We ran r2SCAN+rVV10 on UPa2Cs2Se6 [C2/m, no. 12] and found that its formation energy per atom is -1.61 eV per atom.
When monoclinic CaV(PO$_{4}$)$_{2}$ [C2/m, No. 12] is calculated with hybrid DFT (HSE06), the calculated lowest direct bandgap is 3.21 eV.
When tetragonal YCuIn$_{2}$ [I4/mmm, No. 139] is calculated with DFT (r2SCAN), the bulk modulus K is 72 GPa.
When trigonal Ca$_{2}$MnBr$_{6}$ [P-31m, No. 162] is calculated with r2SCAN+U+rVV10, the formation energy per atom is -1.94 eV per atom.
When triclinic CsTaSiS$_{5}$ [P-1, No. 2] is calculated with r2SCAN+rVV10, the formation energy per atom is -1.17 eV per atom.
When monoclinic Mg$_{2}$Au$_{4}$Zn [C2/m, No. 12] is calculated with DFT (r2SCAN), the interband part of Im ε(ω) at a photon energy of 3 eV is 6.2 and the interband part of Im ε(ω) at a photon energy of 5 eV is 3.4.
When tetragonal ThPd$_{6}$Hg [P4/mmm, No. 123] is calculated with DFT (r2SCAN), the abs. cross section per particle volume (small sphere in water, 400–700 nm) is 11 μm²/μm³ and the abs. cross section per particle volume (small sphere in water, 700–1350 nm) is 5.9 μm²/μm³.
We ran DFT (r2SCAN) on tetragonal Ta$_{3}$Ge [P4$_{2}$/n, No. 86] and found that its maximum ρλ over the transport axes is 40.7 ×10⁻¹⁶ Ω m².
We ran DFT (r2SCAN) on NbAgAu2 [P4/mmm] and found that its perceptual lightness L* is 84, its CIELAB red-green coordinate a* is -3, its CIELAB b* is 16 and its C* (CIELAB color) is 16.
We ran DFT (r2SCAN) on cubic Ba$_{2}$Rh$_{3}$O$_{9}$ [I23, No. 197] and found that its NN Rh–O separation is 1.96 Å and its NN Ba–O separation is 2.62 Å.
When monoclinic MnNbPdSe$_{4}$ [Cm, No. 8] is calculated with DFT (r2SCAN), the logarithmic derivative of the magnetic moment with respect to volume is 0.20 and the B is 42.8 GPa.
We ran r2SCAN+rVV10 on Y6Si2SbTe3 [C2/m] and found that its visible light transmission (VLT) through a 10 nm film is 41 %, its bandwidth of hyperbolic dispersion is 0.00 eV and its absorptive part ε$_{2}$ of the interband dielectric function averaged from 800 to 2500 nm is 4.0.